Calculated properties

Crystal & Symmetry & Method & Remark & YRh₂Ga₂–YRh₂Al₂ mixing energy (I4/mmm endmembers as reference) [meV atom⁻¹] \\
\hline
Y₂Rh₄Al₃Ga & #38 & rSCAN & doubtful: it includes the strain energy of another functional's geometry & -5.561 \\